DFT results

At the HSE06 on r2SCAN geometries level, a Zn atom (bonded to 3 O; to 4 O without the defect; 1.64 Å from the defect) at an O vacancy (charge 0; the missing O was bonded to 2 In and 1 Zn; nearest metals Zn at 1.6 Å, In at 1.9 Å, In at 1.9 Å, Ga at 3.3 Å and Zn at 3.6 Å) in amorphous InGaZnO4 (cooled at 3 K/ps) (remark: such values missed their lab check; a learned potential made the glass) shows a QCC C_Q for Zn-67 of 18.0 MHz.